Computed values

When YNiAl6 (P4/mmm, #123) is calculated with r²SCAN, the atomic volume is 18 Å3/atom.
When MgMn2I6 (C2/m, #12) is calculated with r2SCAN+U+rVV10, the atomic volume is 34 Å3/atom.
We ran r²SCAN on Sc2ZrNiAu2Al3 (Amm2) and found that its atomic volume is 18 Å3/atom.
We ran r2SCAN+rVV10 on Al(SH)S (Cmc21, #36) and found that its atomic volume is 17 Å3/atom.